Computed values

## NiAs-type PtSb (P63/mmc), (10-10) surface, d_slab = 7.3 Å
vdW-DF-C09 results
DOS within ~0.2 eV of EF: 0.681 states/eV per atom

## orthorhombic AlMgB4 (Immm)
DFT (PBEsol) results
DOS within ~0.2 eV of EF: 0.133 states/eV per atom

## orthorhombic SnMg (Pmmn), (100) surface, d_slab = 10.6 Å
DFT (LDA) results
DOS within ~0.2 eV of EF: 0.441 states/eV per atom

## monoclinic Ga4Ni3 (C2/m)
DFT (PBE) results
DOS within ~0.2 eV of EF: 0.474 states/eV per atom

## tetragonal BiGa (P4/nmm), (100) surface, d_slab = 7.0 Å
DFT (PBE) results
DOS within ~0.2 eV of EF: 0.563 states/eV per atom

## ZrTiN2 (Pmmn), (010) surface, 8.8 Å film
r2SCAN+rVV10 results
DOS within ~0.2 eV of EF: 0.406 states/eV per atom

## hexagonal Ni2AsBi (P-6m2), (11-20) surface, d_slab = 7.6 Å
DFT (PBEsol) results
DOS within ~0.2 eV of EF: 0.636 states/eV per atom

## trigonal CoSi2 (P-3m1)
DFT (LDA) results
DOS within ~0.2 eV of EF: 0.552 states/eV per atom
Fermi velocity averaged over the Fermi surface: 4.375 10⁵ m/s

## Ta2VCN2 (Amm2), (010) surface, 8.9 Å film
DFT (LDA) results
DOS within ~0.2 eV of EF: 0.749 states/eV per atom

## monoclinic PtTaS3Se (Pm), sheet, 1L
DFT (r2SCAN) results
DOS within ~0.2 eV of EF: 0.634 states/eV per atom

## tetragonal SnMnCa (P4/nmm), (100) surface, d_slab = 6.7 Å
DFT (r2SCAN) results
remark: not the ground state
DOS within ~0.2 eV of EF: 0.674 states/eV per atom
spin polarization P close to the Fermi level: -25.43 %
largest atomic spin magnetic moment: 3.830 μB

## BaScGeSi, (010) film, about 8 Å thick (on the ordered crystal's own axes)
revPBE results
DOS within ~0.2 eV of EF: 0.902 states/eV per atom